1. a-InGaZnO (In:Ga:Zn = 1:4:1), O atom (bonded to 3 Ga at 1.81 to 1.95 Å), defect-free, quenched sample 7: HSE06 on r2SCAN geometries (remark: such values missed their lab check; a learned potential made the glass) quadrupole coupling C_Q of ¹⁷O 6.20 MHz
2. amorphous In-Ga-O with In:Ga = 2:1, O atom (bonded to 2 In and 1 Ga; 3.10 Å from the defect) at an O vacancy (charge +2; the missing O was bonded to 4 In; nearest metals In at 2.3 Å, In at 2.4 Å, In at 2.5 Å, In at 2.8 Å and In at 3.0 Å): LAK on r2SCAN geometries (remark: such values missed their lab check; a learned potential made the glass) quadrupole coupling C_Q of ¹⁷O 5.30 MHz